Computed values

Si77C15H8 glass (2.190 g/cc) was studied in r2SCAN+rVV10 (remark: a learned potential made the glass; this method failed its lab check; its conductivities tend to be low), where its Allen-Feldman thermal conductivity (600 K) equals 0.714 W/(m K). Within r2SCAN+rVV10, 71.8SiO2·28.2Al2O3 glass (remark: a learned potential made the glass; this method failed its lab check; its conductivities tend to be low) is found to have a Allen-Feldman thermal conductivity (100 K) of 0.456 W/(m K), a Allen-Feldman thermal conductivity (150 K) of 0.657 W/(m K), a Allen-Feldman thermal conductivity (200 K) of 0.801 W/(m K), a Allen-Feldman thermal conductivity (250 K) of 0.906 W/(m K), a Allen-Feldman thermal conductivity (400 K) of 1.09 W/(m K) and a Allen-Feldman thermal conductivity (500 K) of 1.16 W/(m K). Al0.85Sc0.15O1.225N0.183 glass was studied in r2SCAN+rVV10 (remark: a learned potential made the glass; this method failed its lab check; its conductivities tend to be low), where its Allen-Feldman thermal conductivity (600 K) equals 1.75 W/(m K). Within r2SCAN+rVV10, Ge43Si24Se33 glass (remark: a learned potential made the glass; this method failed its lab check; its conductivities tend to be low) is found to have a Allen-Feldman thermal conductivity (600 K) of 0.257 W/(m K). Within r2SCAN+rVV10, amorphous In63Ga27Zn10 oxide (remark: a learned potential made the glass; this method failed its lab check; its conductivities tend to be low) is found to have a Allen-Feldman thermal conductivity (100 K) of 0.445 W/(m K), a Allen-Feldman thermal conductivity (150 K) of 0.581 W/(m K), a Allen-Feldman thermal conductivity (200 K) of 0.673 W/(m K), a Allen-Feldman thermal conductivity (250 K) of 0.736 W/(m K), a Allen-Feldman thermal conductivity (400 K) of 0.831 W/(m K) and a Allen-Feldman thermal conductivity (500 K) of 0.858 W/(m K). Within r2SCAN+rVV10, 54.7ZnO·33.5SiO2·11.7In2O3 glass (remark: a learned potential made the glass; this method failed its lab check; its conductivities tend to be low) is found to have a Allen-Feldman thermal conductivity (600 K) of 0.734 W/(m K). amorphous Ge48Se38Te14 was studied in r2SCAN+rVV10 (remark: a learned potential made the glass; this method failed its lab check; its conductivities tend to be low), where its Allen-Feldman thermal conductivity (100 K) equals 0.167 W/(m K), its Allen-Feldman thermal conductivity (150 K) equals 0.178 W/(m K), its Allen-Feldman thermal conductivity (200 K) equals 0.182 W/(m K), its Allen-Feldman thermal conductivity (250 K) equals 0.184 W/(m K), its Allen-Feldman thermal conductivity (400 K) equals 0.187 W/(m K) and its Allen-Feldman thermal conductivity (500 K) equals 0.188 W/(m K). 40.8Al2O3·49.3ZrO2·9.9HfO2 glass was studied in r2SCAN+rVV10 (remark: a learned potential made the glass; this method failed its lab check; its conductivities tend to be low), where its Allen-Feldman thermal conductivity (100 K) equals 0.453 W/(m K), its Allen-Feldman thermal conductivity (150 K) equals 0.692 W/(m K), its Allen-Feldman thermal conductivity (200 K) equals 0.878 W/(m K), its Allen-Feldman thermal conductivity (250 K) equals 1.02 W/(m K), its Allen-Feldman thermal conductivity (400 K) equals 1.24 W/(m K) and its Allen-Feldman thermal conductivity (500 K) equals 1.32 W/(m K). 54ZrO2·24.8Al2O3·21.2Ta2O5 glass was studied in r2SCAN+rVV10 (remark: a learned potential made the glass; this method failed its lab check; its conductivities tend to be low), where its Allen-Feldman thermal conductivity (100 K) equals 0.401 W/(m K), its Allen-Feldman thermal conductivity (150 K) equals 0.579 W/(m K), its Allen-Feldman thermal conductivity (200 K) equals 0.715 W/(m K), its Allen-Feldman thermal conductivity (250 K) equals 0.815 W/(m K), its Allen-Feldman thermal conductivity (400 K) equals 0.983 W/(m K) and its Allen-Feldman thermal conductivity (500 K) equals 1.04 W/(m K). amorphous Ge14S67Se19 was studied in r2SCAN+rVV10 (remark: a learned potential made the glass; this method failed its lab check; its conductivities tend to be low), where its Allen-Feldman thermal conductivity (100 K) equals 0.119 W/(m K), its Allen-Feldman thermal conductivity (150 K) equals 0.127 W/(m K), its Allen-Feldman thermal conductivity (200 K) equals 0.132 W/(m K), its Allen-Feldman thermal conductivity (250 K) equals 0.134 W/(m K), its Allen-Feldman thermal conductivity (400 K) equals 0.137 W/(m K) and its Allen-Feldman thermal conductivity (500 K) equals 0.137 W/(m K). 73.4SnO2·14.6Al2O3·12In2O3 glass was studied in r2SCAN+rVV10 (remark: a learned potential made the glass; this method failed its lab check; its conductivities tend to be low), where its Allen-Feldman thermal conductivity (600 K) equals 0.973 W/(m K). Si0.58Al0.33Sr0.09O0.698N0.698 glass was studied in r2SCAN+rVV10 (remark: a learned potential made the glass; this method failed its lab check; its conductivities tend to be low), where its Allen-Feldman thermal conductivity (600 K) equals 1.35 W/(m K).